Calculated properties

1. GaIn3AlN5 in #160: PBEsol G_VRH 64.53 GPa, Hill-averaged Young's modulus 169.6 GPa, C11 251.8 GPa, C12 102.1 GPa, C13 88.47 GPa, C33 312.9 GPa
2. MnCo2Pd9 in #123: PET-OMat-S (machine-learned potential) G_VRH 59.92 GPa, Hill-averaged Young's modulus 158.6 GPa, C11 196.3 GPa, C12 128.0 GPa, C13 126.4 GPa, C33 194.9 GPa